DFT results

When Bi2VSbO8 (P-1) is calculated with SevenNet-0 (machine-learned potential) (remark: doubtful: the cell and its end members may not have kept one structure), the BiSbO$_4$–BiVO$_4$ mixing energy (C2/c endmembers as reference) is -0.974 meV atom⁻¹.